DFT results

HSE06 on r2SCAN geometries gives an O atom (bonded to 1 In and 2 Ga; 2.72 Å from the defect) at an O vacancy (charge 0; the missing O was bonded to 2 In and 1 Ga; nearest metals Ga at 1.6 Å, In at 1.8 Å, In at 2.4 Å, Ga at 3.4 Å and In at 3.6 Å) in reduced-density amorphous InGaZnO₄ (ρ = 4.75 g cm⁻³) (remark: such values missed their lab check; a learned potential made the glass) a quadrupole coupling C_Q of ¹⁷O of 6.08 MHz.